Crystal & Case & Method & Remark & (+1/0) charge transition level above the VBM of Si0.75Ge0.25 [eV] & (-1/-2) charge transition level above the VBM of Si0.75Ge0.25 [eV] \\
\hline
Pt on Si's site near the interface of SiO2 on Si0.75Ge0.25(001) strained to Si & 3.4 angstroms inside the Si0.75Ge0.25 from interface 1 & HISS & one site in one model; one charge is only metastable & -0.11 & 1.27 \\